First-principles data

Within r²SCAN, Al$_{Si}$-H$_{i}$ in ZrSiO$_{4}$ (I4$_{1}$/amd, No. 141) (in the q = 0 charge state) (remark: such values missed their lab check) is found to have an initial-state O 1s binding-energy shift from the perfect crystal (one atom 2.9 Å from the defect's centre) of 0.03 eV, an initial-state Si 2p binding-energy shift from the perfect crystal (one atom 2.9 Å from the defect's centre) of 0.08 eV, an initial-state O 1s binding-energy shift from the perfect crystal (one atom 3.4 Å from the defect's centre, the lower in value of 2 sorts there) of -0.04 eV, an initial-state O 1s binding-energy shift from the perfect crystal (one atom 3.4 Å from the defect's centre, the higher in value of 2 sorts there) of 0.06 eV and an initial-state O 1s binding-energy shift from the perfect crystal (one atom 4.9 Å from the defect's centre) of 0.23 eV.
The point defect Te$_{O}$ in monoclinic ZrO$_{2}$ (P2$_{1}$/c, No. 14) (O site (3 × Zr, 2.05–2.16 Å), q = +2) was studied in r²SCAN (remark: such values missed their lab check), where its initial-state O 1s binding-energy shift from the perfect crystal (one atom 2.4 Å from the defect's centre) equals 1.16 eV, its initial-state O 1s binding-energy shift from the perfect crystal (one atom 2.5 Å from the defect's centre) equals 1.02 eV, its initial-state O 1s binding-energy shift from the perfect crystal (one atom 2.7 Å from the defect's centre) equals 0.64 eV, its initial-state O 1s binding-energy shift from the perfect crystal (mean over 2 atoms 2.8 Å from the defect's centre) equals 0.53 eV, its initial-state O 1s binding-energy shift from the perfect crystal (one atom 2.9 Å from the defect's centre, the lower in value of 2 sorts there) equals 0.09 eV and its initial-state O 1s binding-energy shift from the perfect crystal (one atom 2.9 Å from the defect's centre, the higher in value of 2 sorts there) equals 0.40 eV.
V$_{Sc}$-H$_{i}$ in cubic Sc$_{2}$O$_{3}$ (Ia$\bar{3}$, No. 206) (Sc site (6 × O, 2.08–2.16 Å), q = 0) was studied in r²SCAN (remark: such values missed their lab check), where its initial-state O 1s binding-energy shift from the perfect crystal (one atom 3.7 Å from the defect's centre, the higher in value of 2 sorts there) equals 0.03 eV and its initial-state O 1s binding-energy shift from the perfect crystal (one atom 4.8 Å from the defect's centre) equals 2.79 eV.
Within r²SCAN, Lu$_{Hf}$-Li$_{i}$ in m-HfO$_{2}$ (in the q = 0 charge state) (remark: such values missed their lab check) is found to have an initial-state O 1s binding-energy shift from the perfect crystal (one atom 5.6 Å from the defect's centre) of 0.19 eV.
Within r²SCAN, Li$_{Ga}$-S$_{O}$ in monoclinic Ga$_{2}$O$_{3}$ (defect charge +2, 6-fold Ga site (Ga–O 1.94–2.07 Å) and 4-fold O site (O–Ga 1.87–2.07 Å)) (remark: such values missed their lab check) is found to have an initial-state O 1s binding-energy shift from the perfect crystal (mean over 2 atoms 2.1 Å from the defect's centre) of 2.54 eV, an initial-state O 1s binding-energy shift from the perfect crystal (mean over 2 atoms 2.2 Å from the defect's centre) of 0.48 eV, an initial-state O 1s binding-energy shift from the perfect crystal (one atom 2.6 Å from the defect's centre) of -0.34 eV, an initial-state O 1s binding-energy shift from the perfect crystal (one atom 3.0 Å from the defect's centre) of 1.19 eV, an initial-state O 1s binding-energy shift from the perfect crystal (one atom 3.6 Å from the defect's centre) of 0.85 eV and an initial-state O 1s binding-energy shift from the perfect crystal (one atom 3.7 Å from the defect's centre) of 0.49 eV.
Ga$_{Hf}$-La$_{Hf}$ in ordered Hf$_{0.5}$Zr$_{0.5}$O$_{2}$ (Pc, No. 7) (-2 charge state, polar o-phase, Hf and Zr ordered on alternate (001) planes) was studied in r²SCAN (remark: such values missed their lab check), where its initial-state O 1s binding-energy shift from the perfect crystal (one atom 3.4 Å from the defect's centre) equals -0.49 eV, its initial-state O 1s binding-energy shift from the perfect crystal (one atom 3.5 Å from the defect's centre) equals -1.02 eV, its initial-state O 1s binding-energy shift from the perfect crystal (one atom 3.6 Å from the defect's centre) equals -0.06 eV, its initial-state O 1s binding-energy shift from the perfect crystal (one atom 3.8 Å from the defect's centre) equals -0.18 eV, its initial-state O 1s binding-energy shift from the perfect crystal (one atom 4.0 Å from the defect's centre) equals -0.46 eV and its initial-state O 1s binding-energy shift from the perfect crystal (one atom 4.1 Å from the defect's centre, the lower in value of 2 sorts there) equals -0.54 eV.
Within r²SCAN, F$_{O}$-Hf$_{Ge}$ in α-quartz GeO$_{2}$ (P3$_{1}$21, No. 152) (in the q = +1 charge state) (remark: such values missed their lab check) is found to have an initial-state O 1s binding-energy shift from the perfect crystal (one atom 3.6 Å from the defect's centre) of 1.72 eV, an initial-state O 1s binding-energy shift from the perfect crystal (one atom 3.8 Å from the defect's centre) of 1.58 eV, an initial-state O 1s binding-energy shift from the perfect crystal (one atom 4.1 Å from the defect's centre, the lower in value of 2 sorts there) of 0.47 eV, an initial-state O 1s binding-energy shift from the perfect crystal (one atom 4.1 Å from the defect's centre, the higher in value of 2 sorts there) of 0.68 eV, an initial-state O 1s binding-energy shift from the perfect crystal (one atom 4.2 Å from the defect's centre) of 0.37 eV and an initial-state O 1s binding-energy shift from the perfect crystal (one atom 4.3 Å from the defect's centre) of 0.46 eV.
Within r²SCAN, v$_{O}$-v$_{Y}$ in cubic Y$_{2}$O$_{3}$ (charge state -3, at the Y site with 6 O neighbors at 2.28 Å) (remark: such values missed their lab check) is found to have an initial-state O 1s binding-energy shift from the perfect crystal (one atom 3.8 Å from the defect's centre, the higher in value of 2 sorts there) of -0.63 eV.
Within r²SCAN, Sr on La's site next to Sr on La's site in rhombohedral LaAlO3 (R-3c) (charge 0) (remark: such values missed their lab check) is found to have an initial-state O 1s binding-energy shift from the perfect crystal (one atom 1.8 Å from the defect's centre) of -0.30 eV, an initial-state O 1s binding-energy shift from the perfect crystal (one atom 1.9 Å from the defect's centre) of 3.10 eV, an initial-state O 1s binding-energy shift from the perfect crystal (one atom 2.0 Å from the defect's centre) of -0.12 eV, an initial-state O 1s binding-energy shift from the perfect crystal (one atom 2.6 Å from the defect's centre) of 2.85 eV, an initial-state O 1s binding-energy shift from the perfect crystal (one atom 3.1 Å from the defect's centre) of -0.17 eV and an initial-state O 1s binding-energy shift from the perfect crystal (one atom 3.2 Å from the defect's centre) of 0.10 eV.